DFT results

| Formula | System | Theory | Remark | Ground-state q_Bader(Cl) [e] | Final-state partial charge on Cl from Bader analysis, including the charge of the core hole [e] | Screening electrons gained by the adsorbate with the core hole (Bader count, which overstates charge transfer) |
|---|---|---|---|---|---|---|
| hydroxylated monoclinic HfO2(-111) surface (2.3 terminal OH/nm², 2.3 bridging OH/nm²) | Cl atom (in C2H6ClSi; bonded to Si, and to Hf of the surface) of reacted SiMe2Cl2 (split into C2H6ClSi (on Hf and O) and Cl (on Hf)), at a coverage of 0.76/nm² | r²SCAN on r²SCAN+rVV10 geometries | other products may be lower | -0.77 | -0.02 | 0.16 |